Within PBEsol, Lu4S5O3 in Cm, #8 (remark: doubtful: the cell and its end members may not have kept one structure) is found to have a mixing energy relative to LuO2 and LuS2 in the C2/m structure of 86.42 meV atom⁻¹.